First-principles data

At the r²SCAN level, a boron–fluorine defect pair (B_C–F_C) in 4H-silicon carbide (4H polytype, 0 charge state, C site with 4 Si neighbors at 1.89 Å) shows a net Bader charge of one silicon atom located 3.3 Å from the centre of the defect of 1.96 e, an average net Bader charge of 2 carbon atoms at a distance of 3.4 Å from the defect centre of -2.71 e, a net Bader charge of one silicon atom located 3.5 Å from the centre of the defect of 2.50 e, a net Bader charge of one carbon atom located 3.8 Å from the centre of the defect of -2.74 e, a net Bader charge of one carbon atom located 3.9 Å from the centre of the defect of -2.75 e and a net Bader charge of one silicon atom located 4.2 Å from the centre of the defect of 2.74 e.

According to ωB97M-V//PBE0-D3(BJ), the gas-phase reaction BCl2(SMe) → BCl2 + SMe (remark: not checked against measurements) has an enthalpy of bond dissociation at 298 K of 436.6 kJ/mol, a Gibbs free energy of reaction at 298 K and 1 bar of 386 kJ/mol, a Gibbs free energy of reaction at 500 K and 1 bar of 352 kJ/mol and a Gibbs free energy of reaction at 700 K and 1 bar of 318 kJ/mol.

At the HSE06 level, a gold–carbon defect pair (Au_Si–C_Si) in Si (silicon) (charge 0, spin 1/2, about Cs symmetry, nucleus: Si with 3 Si at 2.34 to 2.40 Å and 1 Au at 2.47 Å, 3.75 Å from the atom with the most spin, mean of 2 alike) (remark: the isotropic part lacks core polarization) shows an isotropic part of the ²⁹Si hyperfine tensor of -30.5 MHz and a b(²⁹Si) (A∥ = a + 2b) of -7.10 MHz.

At the HSE06-D3(BJ)//r²SCAN+rVV10 level, the etch step (*Si)SiCl3 + H(g) → *Si• + SiHCl3(g) (H• breaking the last Si-Si back bond; once the site has reacted with 2 Cl2) on Si0.5Ge0.5(100)-(2×1), with one Cl on each dimer atom (1.22 nm² cell) (remark: not checked against measurements; includes the strain of a crowded layer; one random arrangement of the alloy) shows a ΔE_ads before reaction (negative if bound) of -0.02 eV.

At the rev-vdW-DF2 level, Al(N(CH3)2)Cl(ads) → Al(N(CH3)2)(ads) + Cl(ads) on γ-TiAl(110) (Al termination) (remark: this method missed its lab check) shows an activation energy from the adsorbed reactant of 0.81 eV.

According to HSE06, nitrogen incorporated in place of oxygen in a low-density amorphous InGaZnO4 network (mass density 4.75 g/cm³) (in place of an O atom that had three In nearest neighbors at 2.11, 2.14 and 2.26 Å) (remark: a learned potential made the glass; not checked against measurements, and a related check on crystals missed; one site in one model) has a transition level (-/+) above Ev of 1.90 eV.

At the CCSD(T)//ωB97X-D3(BJ) level, gas-phase dissociative electron capture by [GaH3(thf)] producing a free H atom and [GaH2(thf)]⁻ in the form of a weakly bound ion–molecule complex (thf: tetrahydrofuran) (remark: not checked against measurements) shows a thermochemical reaction threshold ΔE(0 K) of 2.68 eV.

According to rev-vdW-DF2//r²SCAN+rVV10, the etch step (*O)2SiF2 + H2S(g) → (*O)SiF2(SH) + *OH (H2S breaking the Si-O back bond) on low-quartz SiO2 (0001) surface covered with geminal silanols at 9.7 OH groups per nm² (cell area 1.44 nm²) (remark: r2SCAN+rVV10 missed its lab check on barriers; a higher saddle may lie on the way) has an activation energy from the adsorbed state of 1.93 eV, a transition state energy ETS referenced to the free reactants of 1.45 eV and an Ea (reverse) of 1.06 eV.

At the CCSD(T)//PBE0-D3(BJ) level, the gas-phase reaction [BH2(OiPr)]2 → 2 BH2(OiPr) (remark: not checked against measurements) shows a dissociation enthalpy ΔH at 298 K of 51.2 kJ/mol.

According to r²SCAN+rVV10, the reaction O-H* + O-Zr(NMe2)3* → (O)2Zr(NMe2)2* + HNMe2 (later ligand exchange; following O-H* + Zr(NMe2)4 → O-Zr(NMe2)3* + HNMe2; the grafted Zr is bonded to two O of the surface) on monoclinic ZrO2(-111) ALD starting surface with 4.5 bridging hydroxyls (OH) per nm² (1.33 nm² supercell) (remark: not checked against measurements; other bonds change too) has an overall reaction energy, products separated of 1.57 eV and an E_des of the gaseous product of 0.95 eV.

According to r²SCAN+rVV10, the reaction Ga* + F* + Htfac(g) → Ga(tfac)* + HF(g) (tfac = trifluoroacetylacetonate) at a top Ga atom (originally bonded to 3 F and 2 O) on fluorinated β-Ga2O3(010), with 11.6 F per nm² (1.37 nm² cell) (remark: not checked against measurements; a state may be metastable; the surface is metastable, as it has a lower form) has an energy of reaction for ligand uptake of -0.88 eV.

At the r²SCAN + T-matrix and Boltzmann transport level, tantalum on the aluminum site (Ta_Al) in α-aluminum oxide (q = +2, defect density 1×10²⁰ cm⁻³, without phonon-carrier scattering) (remark: this method missed its lab check on dopants that give free carriers; the defect's scattering is probably a little low) shows a mean inverse phonon lifetime at 2 THz from defect-induced force-constant changes alone of 0.44 ns⁻¹, a mean inverse phonon lifetime at 3 THz from defect-induced force-constant changes alone of 2.5 ns⁻¹, a mean inverse phonon lifetime at 4 THz from defect-induced force-constant changes alone of 9.3 ns⁻¹, a mean inverse phonon lifetime at 6 THz from defect-induced force-constant changes alone of 110 ns⁻¹, a mean inverse phonon lifetime at 8 THz from defect-induced force-constant changes alone of 150 ns⁻¹ and a mean inverse phonon lifetime at 12 THz from defect-induced force-constant changes alone of 170 ns⁻¹.

According to RPBE//rev-vdW-DF2, the reaction 1/2 [RhCl(CO)2]2(g) + 1/6 (CH3)2NNH2(g) → Rh(s) + 1/3 HCN(g) + 2 CO(g) + HCl(g) (remark: this method missed its lab check, putting depositions too far uphill) has a ΔEel for the reaction of 2.08 eV, a free energy change of the reaction at 200 °C, 1 bar of each gas of 0.05 eV, a free energy change of the reaction at 300 °C, 1 bar of each gas of -0.33 eV and a free energy change of the reaction at 400 °C, 1 bar of each gas of -0.69 eV.

According to HSE06-D3(BJ)//r²SCAN+rVV10, HfI4 adsorbed on a full inhibitor layer of acetylacetone (enol) (bound by Hacac + OH* → C5H7O2* + H2O; 3.3 per nm²), less one molecule per cell, on amorphous HfO2 with 6.7 OH per nm² (1.19 nm² cell) (remark: not checked against measurements; includes a rearrangement of the surface; one patch of a glass that a learned potential made) has a molecular adsorption energy, E(surface + molecule) − E(surface) − E(molecule) of -2.11 eV.

At the r²SCAN+rVV10 level, substitutional Sr_Hf defect at the (010) 180° domain wall of Pca2_1 Hf0.5Zr0.5O2 (wall propagation with O ions staying in their original cation tetrahedra, tetragonal pattern conserved, in-register polar layers, layer-by-layer cation alternation along the c axis, defect in charge state -2 at (0, 0, 0) of the nonpolar parent phase's cell, 1 defect per 53 Å² of domain wall) (remark: not checked against measurements) shows an intrinsic domain-wall motion barrier (no defect) for the same wall area of 0.141 eV.

According to LAK on r²SCAN geometries, an In atom (bonded to 5 O; 3.00 Å from the defect) at interstitial H (charge -1; as H on metal; nearest metals Zn at 1.8 Å, In at 1.8 Å, Zn at 3.0 Å, Ga at 3.0 Å and In at 3.0 Å) in amorphous In-Ga-Zn-O (In:Ga:Zn = 2:1:2) (remark: such values missed their lab check, which had only other elements; a learned potential made the glass; usually not the lowest form at this charge; includes a lasting rearrangement of the glass) has a nuclear quadrupole interaction constant C_Q(¹¹⁵In) of 137 MHz.

At the r²SCAN on HSE06 geometries level, lanthanum on the hafnium site (La_Hf) in HfZrO4 (HZO) in Pc, monoclinic (polar orthorhombic phase, Hf and Zr in alternate (001) planes, charge 0, spin 1/2, about C1 symmetry, nucleus: Zr with 7 O at 2.03 to 2.27 Å, 2.27 Å from the atom with the most spin) (remark: a lower, rearranged state exists; the defect's images may have set the spin's place; the isotropic part is numerically unsure by about 3 MHz; the isotropic part lacks core polarization; in a test radical the isotropic part was over 25% off the all-electron value) shows a ⁹¹Zr isotropic hyperfine coupling constant of 4.33 MHz.

At the ωB97M-V//r²SCAN+rVV10 level, the reaction [C2H3O2]* + Hf(NO3)4 → NO3* + [C2H3O2]Hf(NO3)3 at a full inhibitor layer of acetic acid (bound by AcOH + NH2* → C2H3O2* + NH3; 4.3 per nm²) on amorphous Si3N4 film surface with NH2 and NH site densities of 4.3 and 4.3 nm⁻², respectively (surface cell area 1.16 nm²) (remark: not checked against measurements; its edge-sharing tetrahedra may be unusually reactive; one patch of a glass that a learned potential made; the slab has a lower form) shows a ΔEr for non-interacting reactants going to non-interacting products of 1.00 eV.

At the r²SCAN level, an ordered alloy with Be on 1 of 8 Ga sites in GaAs in F-43m (neutral Ga7BeAs8 cell of symmetry F-43m, in shear on (111) along [11-2], other stresses relaxed) shows a strain perpendicular to the slip plane at a shear strain of 42% of -1.1 % and a strain perpendicular to the slip plane at a shear strain of 45.5% of -1.5 %.

According to PW6B95-D3(BJ)//ωB97X-D3(BJ), the gas-phase ligand exchange Ti(CH3)Cl3 + AlH3 → TiH(CH3)Cl2 + AlH2Cl (remark: not checked against measurements) has a ΔrH(298 K) of 29.1 kJ/mol.

At the transition-state theory on optB88-vdW//r²SCAN+rVV10 level, tricarbonyl(trimethylenemethane)ruthenium adsorbed on a full inhibitor layer of thiophene (bound by thiophene → C4H4S*; 2.5 per nm²) on clean (0001) surface of ruthenium (1.57 nm² supercell, gas pressure 10 Pa) (remark: not checked against measurements; with estimated vibrations) shows a log10 of the fractional coverage of physisorbed or chemisorbed intact molecules in equilibrium with the gas at 250 °C, not counting reactions of -5.8.

At the scalar-relativistic r²SCAN level, an isolated Ni⁰–Ag⁰ atom pair (lowest-lying state found, unrestricted orbitals) shows an expectation value of the S² operator with the atoms 0.7 Å apart of 0.77, an expectation value of the S² operator with the atoms 0.8 Å apart of 0.77, an expectation value of the S² operator with the atoms 0.9 Å apart of 0.80, an expectation value of the S² operator with the atoms 1 Å apart of 0.86, an expectation value of the S² operator with the atoms 1.1 Å apart of 0.77 and an expectation value of the S² operator with the atoms 1.2 Å apart of 0.76.

According to r²SCAN, LiNbO3 in R3c (LiNbO3-type structure, in shear on (01-12) along [0-111], other stresses relaxed) (remark: this method missed its lab check) has a theoretical shear strength at the first true-stress peak of 10.6 GPa and a τ_ideal/G of 0.137.

At the HISS level, H_i in a-Ga-Zn-O (Ga:Zn = 1:5) (remark: a learned potential made the glass; not checked against measurements) shows a width (standard deviation) of the distribution of (+1/-1) transition levels over sites (charge -1 limited to the hydride form) of 0.23 eV.